First-principles data

compound & symmetry & case & theory & result \\
\hline
AgCu$_2$AsO$_4$ & Pmn2$_1$, #31 & - & PBEsol & lowest optical phonon at the zone centre (negative if imaginary) 51.36 cm⁻¹ \\
AgAsF$_4$ & P4/mmm, #123 & - & r²SCAN & lowest optical phonon at the zone centre (negative if imaginary) -295.0 cm⁻¹; mean electronic relative permittivity 3.684; long-wavelength refractive index (mean over directions) 1.919 \\
Cu3Au-type PdCu$_3$ & - & at 3 GPa & PET-MAD-S 1.6 (machine-learned potential) & lowest optical phonon at the zone centre (negative if imaginary) 140.4 cm⁻¹ \\
InAl$_3$Bi$_4$ & P3m1, #156 & - & SevenNet-l3i5 (machine-learned potential) & lowest optical phonon at the zone centre (negative if imaginary) 21.04 cm⁻¹ \\
Ti$_5$Rh$_4$Al & P4/mmm, #123 & - & MACE-MPA-0 (machine-learned potential) & lowest optical phonon at the zone centre (negative if imaginary) 57.53 cm⁻¹ \\
Cs2AuCdI & P4/nmm & at 8 GPa & PBEsol & lowest optical phonon at the zone centre (negative if imaginary) 23.18 cm⁻¹ \\
MgCd$_4$S$_2$Se$_3$ & Imm2, #44 & - & PBEsol & lowest optical phonon at the zone centre (negative if imaginary) 35.23 cm⁻¹ \\
CaMgPH & P4/nmm & - & LDA+SOC & lowest optical phonon at the zone centre (negative if imaginary) 105.9 cm⁻¹ \\
Mg2VO4 & C2/m & - & MACE-MPA-0 (machine-learned potential) & lowest optical phonon at the zone centre (negative if imaginary) -65.42 cm⁻¹ \\
Mg$_3$CdS$_4$ & R$\bar{3}$m, #166 & constrained to the Mg$_3$ZnS$_4$ lattice & r²SCAN & lowest optical phonon at the zone centre (negative if imaginary) 93.11 cm⁻¹; mean electronic relative permittivity 5.493; long-wavelength refractive index (mean over directions) 2.344; birefringence (extraordinary less ordinary index) -0.001 \\
ilmenite-type LiNbO$_3$ & R$\bar{3}$, #148 & [1$\bar{1}$00], [11$\bar{2}$0] shear strain component = +4.5% & r²SCAN & lowest optical phonon at the zone centre (negative if imaginary) 164.7 cm⁻¹ \\
K$_2$ThCu$_2$S$_4$ & C2/m, #12 & at 3 GPa & HSE06 & lowest optical phonon at the zone centre (negative if imaginary) 79.12 cm⁻¹ \\
Mn$_2$PtGe & P4/mmm, #123 & - & PBEsol & lowest optical phonon at the zone centre (negative if imaginary) 132.4 cm⁻¹ \\
InAl$_2$P$_2$As & P3m1, #156 & - & PBEsol & lowest optical phonon at the zone centre (negative if imaginary) 54.40 cm⁻¹; mean electronic relative permittivity 9.607; long-wavelength refractive index (mean over directions) 3.100 \\
Pb$_3$ZnSnTe$_5$ & R3m, #160 & - & PET-OMAD-S (machine-learned potential) & lowest optical phonon at the zone centre (negative if imaginary) 24.10 cm⁻¹ \\
InAu$_2$AsSe$_4$ & P1, #1 & - & r²SCAN & lowest optical phonon at the zone centre (negative if imaginary) 28.15 cm⁻¹; mean electronic relative permittivity 8.004; long-wavelength refractive index (mean over directions) 2.829 \\